First-principles data

## hydroxylated monoclinic ZrO2(-111) facet bearing 4.5 bridging OH groups per square nanometer, reaction [C4H8O]H* + HfCl4 → [C4H8O]HfCl3* + HCl at a full inhibitor layer of butanal (bound by butanal + H* → C4H9O*; 3.0 per nm²), less one molecule per cell,, lateral cell area: 1.33 nm²
rev-vdW-DF2//r2SCAN+rVV10 results
remark: not checked against measurements; an unconfirmed saddle
ΔE‡ relative to the separated reactants: -0.23 eV
activation barrier from the adsorbed state: 2.24 eV